{"formula": "Sr2GaSbO6", "sg": "R-3, #148", "xc": "a calculation of effective masses (r2SCAN on HSE06's structure, without spin-orbit coupling)", "mean hole effective mass mh* [m0]": 1.77, "electron DOS mass [m0]": 0.32, "minimum directional electron effective mass [m0]": 0.29, "maximum directional electron effective mass [m0]": 0.34, "splitting between the lowest and next conduction bands at the conduction band minimum [eV]": 4.26, "hole density-of-states effective mass [m0]": 5.53}
{"formula": "CuAuI2", "sg": "I-42d, #122", "xc": "r2SCAN+rVV10, averaged at 300 K", "mean hole effective mass mh* [m0]": 0.73}
{"formula": "Tl4CaO3", "sg": "R-3m, #166", "xc": "a calculation of effective masses (r2SCAN on HSE06's structure, without spin-orbit coupling)", "mean hole effective mass mh* [m0]": 0.65, "electron DOS mass [m0]": 1.31, "minimum directional electron effective mass [m0]": 0.19, "maximum directional electron effective mass [m0]": 40.09, "splitting between the lowest and next conduction bands at the conduction band minimum [eV]": 0.95, "hole density-of-states effective mass [m0]": 2.83}
{"formula": "ZrI2", "sg": "R3m, #160", "xc": "r2SCAN, averaged at 300 K", "mean hole effective mass mh* [m0]": 0.62}
{"formula": "NaBaBi", "sg": "Pnma, #62", "xc": "a calculation of effective masses (r2SCAN on HSE06+D3's structure, without spin-orbit coupling)", "mean hole effective mass mh* [m0]": 0.46, "electron DOS mass [m0]": 0.44, "minimum directional electron effective mass [m0]": 0.17, "maximum directional electron effective mass [m0]": 0.87, "splitting between the lowest and next conduction bands at the conduction band minimum [eV]": 0.44, "hole density-of-states effective mass [m0]": 0.49}
{"formula": "InI", "sg": "Cmcm, #63", "xc": "r2SCAN+rVV10, averaged at 300 K", "mean hole effective mass mh* [m0]": 0.25}
{"formula": "Bi2FeCrO6", "sg": "R3, #146", "xc": "r2SCAN, averaged at 300 K", "mean hole effective mass mh* [m0]": 2.90}
{"formula": "Zn2HfTiN4", "sg": "I-4, #82", "xc": "r2SCAN, averaged at 300 K", "mean hole effective mass mh* [m0]": 1.34}
{"formula": "Zn3SiAs2Se2", "sg": "P-4m2, #115", "xc": "a calculation of effective masses (r2SCAN on HSE06's structure, without spin-orbit coupling)", "mean hole effective mass mh* [m0]": 0.55, "electron DOS mass [m0]": 0.13, "minimum directional electron effective mass [m0]": 0.14, "maximum directional electron effective mass [m0]": 0.17, "splitting between the lowest and next conduction bands at the conduction band minimum [eV]": 0.19, "hole density-of-states effective mass [m0]": 1.59}
{"formula": "PtS2", "sg": "P63mc", "xc": "r2SCAN+rVV10, averaged at 300 K", "mean hole effective mass mh* [m0]": 1.92}
{"formula": "TlCrO3", "sg": "R3c, #161", "xc": "r2SCAN+U+rVV10, averaged at 300 K", "mean hole effective mass mh* [m0]": 3.29}
{"formula": "Sr2SiP4", "sg": "I-42d", "xc": "r2SCAN+rVV10, averaged at 300 K", "mean hole effective mass mh* [m0]": 1.37}